InGaZnO4 in a low-density amorphous state at 5.53 g/cm³, Zn atom (bonded to 4 O and 1 H; to 3 O without the defect; 1.76 Å from the defect) at an O vacancy holding one H (charge +1; as H on metal; the missing O was bonded to 1 Ga and 2 Zn; nearest metals Zn at 2.1 Å, Ga at 2.2 Å, Zn at 2.5 Å, Zn at 3.3 Å and Ga at 3.8 Å) by HSE06 on r2SCAN geometries (remark: such values missed their lab check; a learned potential made the glass; includes a lasting rearrangement of the glass) => ⁶⁷Zn quadrupolar coupling constant C_Q 28.9 MHz
gas-phase DEA reaction SiCl3(O2CH) + e⁻ → SiCl2(O2CH) + Cl⁻ by ωB97M-V//ωB97X-D3(BJ) (remark: not checked against measurements) => 0 K thermochemical threshold energy 1.25 eV
Y_Hf–V_O complex at the 180° (100) domain wall in orthorhombic Pca2_1 HfO2, with the tetragonal pattern reversed and the polar layers in register, charge +1, defect at (0, 0, 0) and (0.25, -0.25, -0.25) of the non-polar parent's cell, 3-fold O site, one defect per 51 Å² of wall by LDA on r2SCAN+rVV10 geometries (remark: not checked against measurements; the defect changes its form as the wall passes; uncorrected for its images' field, which can attract the wall) => defect energy offset between the two domains, magnitude 0.159 eV
gaseous MoH(SiHCl2)Cp2 by ωB97X-D3(BJ) => total dipole moment 5.96 D
V_O defect in amorphous In-Ga-Zn oxide, In/Ga/Zn = 1/3/6, 154-atom cell, configuration 8 by r2SCAN (remark: a learned potential made the glass; not checked against measurements) => average relative energy across all O sites, each only locally relaxed, with the most stable configuration found as zero, charge +2 2.02 eV, σE over all O sites (q = +2, each only locally relaxed) 0.75 eV
bcc Mo(001) / fcc Rh(001) junction, lower crystal first, 10:13 ratio of surface cells, max. strain 1.4%, 15° between close-packed directions of adjacent crystals by RPBE (remark: the same calculation in r2SCAN missed its lab check; an idealized interface) => Mo/Rh work of adhesion, Mo lower and Rh upper 4.04 J/m2
bare Ru(0001), reaction [C3H7O]* + HfCp(NMe2)3 → NMe2* + [C3H7O]Hf(C5H5)(NMe2)2 (HfCp(NMe2)3 = (cyclopentadienyl)tris(dimethylamido)hafnium) at a full inhibitor layer of isopropanol (bound by iPrOH → C3H7O* + ½ H2; 3.8 per nm²), 1.57 nm² cell, gas at 10 Pa by transition-state theory on rev-vdW-DF2//r2SCAN+rVV10 (remark: not checked against measurements; an unconfirmed saddle; the separated products may be too high; with estimated vibrations) => log10 of the site-normalized net reaction rate in s⁻¹ at 150 °C, with competing channels neglected -21.1, log10 of the site-normalized net reaction rate in s⁻¹ at 250 °C, with competing channels neglected -18.4, log10 of the site-normalized net reaction rate in s⁻¹ at 350 °C, with competing channels neglected -16.6
SiO2 on fully strained Si0.75Ge0.25(001) (a∥ = a_Si), Si dangling bond (backed by two Si and one Ge, a centre of the Pb family) near the interface, distance from interface 1 into the Si0.75Ge0.25: 0.9 Å by HISS (remark: one site in one model; the same calculation in HSE06 failed its lab check on Si and SiC) => defect transition level (0/-1) above EV of Si0.75Ge0.25 0.89 eV
CaSn3 [Pm-3m] by PBEsol (remark: the lattice has imaginary phonons at 295 K in one or more functionals) => a 4.689 angstrom; vs experimental value: a = 4.74 Å (cP4)
bilayer of α-In2Se3 (fourfold side down) sliding from AbBcA BcCaB to AbBcA CaAbC stacking, stacking listed bottom to top, anions in uppercase by rev-vdW-DF2 (remark: not checked against measurements; a layer's own planes slip at some shifts, so it may keep its form only by symmetry) => lattice const. (fixed to the 1L value) 4.057 angstrom
the aqueous equilibrium [InF3(H2O)4] ⇌ [InF3(OH)(H2O)2]⁻ + H2O + H⁺ by PBE0-D3(BJ)/SMD//B3LYP-D4 with no outer waters and a literature proton hydration energy (remark: the same calculation in ωB97M-V/SMD missed its lab check; the method's mean absolute error on like measurements is 4.1 log units) => pKa (25 °C) 4.6
CaSi [Cmcm], stoichiometric composition by RPBE + transition-state theory with r2SCAN vibrations (remark: the same calculation in r2SCAN missed its lab check on diffusion in compounds; a lower path may exist) => diffusion activation energy Q in the b direction at 300 °C for net transport of entire formula units (not tracer diffusion) 2.85 eV, log10 Db of whole formula units (Db in cm²/s, net transport along b, not tracer) at 100 °C -37.7, log10 Db of whole formula units (Db in cm²/s, net transport along b, not tracer) at 300 °C -24.3, log10 Db of whole formula units (Db in cm²/s, net transport along b, not tracer) at 400 °C -20.5
the gas-phase ion-pair formation e⁻ + AlH(NMe3) → AlH⁻ + NMe3⁺ + e⁻ by B2GP-PLYP-D3(BJ)//ωB97X-D3(BJ) (remark: not checked against measurements) => 0 K thermochemical threshold energy 8.31 eV
gas-phase protolysis MoOCl4 + HN(CH3)2 → MoO(N(CH3)2)Cl3 + HCl by r2SCAN-D4//ωB97X-D3(BJ) (remark: the same calculation in ωB97M-V missed its lab check on activation energies) => activation enthalpy at 298 K relative to the separated reactants on the singlet surface 11.8 kJ/mol
gaseous tris(N,N'-diisopropylformamidinato)indium (In(iPr-fmd)3), N atom (bonded to 2 C and In; one of 6 alike), one molecule in free space by PBEsol ΔSCF on r2SCAN+rVV10 geometries (remark: its lab check passed, but lacked some of these elements) => EB(N 1s) (E_vac = 0, calibrated to one experimental line) 402.86 eV, N 1s chemical shift referenced to the nitrogen atom bonded to 3 H in the free NH3 molecule -2.66 eV
OSG (SiCOH) with one methyl group per three Si atoms (modeled as Si30C10O55H30), one HF molecule by PBE0-D3(BJ) on r2SCAN+rVV10 geometries (remark: not checked against measurements; the glass is a bond-switching model) => E_sol (most stable site, vs. free gas, < 0 if bound, median of 5 cells) -0.48 eV